ZrLa2SrO6 in R3 was studied in DFT-HSE06, where its mean atomic volume equals 16.0 Å³/atom. Within PET-OMat-S (machine-learned potential), the PdFeZr2 (110) surface in P4/mmm (6.8 Å film) is found to have a specific surface energy of 1.41 J m⁻². Within r2SCAN+D3(BJ)+SOC, a lanthanum-on-barium substitution (LaBa) (12-fold site) in Sc3Ba4O10 in I4/mmm (1 in 8) is found to have a DOS near EF (about ±0.4 eV) of 0.899 states/eV per atom. Ga2AuPt in Pmc2_1 was studied in DFT-PBEsol (remark: without LO-TO splitting), where its ω_max(Γ) equals 224 cm^-1. A nickel-on-rhodium substitution (NiRh) in Co2RhFe in I-4m2 (1 in 8) was studied in DFT-PBEsol, where its DOS near EF (about ±0.4 eV) equals 1.403 states/eV per atom, its DOS spin polarization near EF equals -9.98 %, its M_tot per cell equals 47.68 μB and its maximum spin magnetic moment on a single atom equals 2.547 μB. the IrSc2O6 (001) surface in P4_2/mnm (14.0 Å film) was studied in DFT-r2SCAN, where its specific surface energy equals 1.62 J m⁻². the Al2InAs3 (100) surface in Pmn2_1 (4.1 Å film) was studied in GW (G₀W₀@r2SCAN), where its calculated Eg equals 3.25 eV. the Sr2NH (10-10) surface in R-3m (5.4 Å film) was studied in DFT-HSE06, where its ionization potential equals 2.47 eV.